Computed values

- orthorhombic BiBa2KO5 (#71), -1.5% equibiaxial strain in (010), other strain components zero: LAK average electron effective mass 0.76 m_e
- hexagonal mercuric telluride (#194), P = 4 GPa: WC (remark: doubtful) N(E) within ~0.2 eV of EF 0.437 states/eV per atom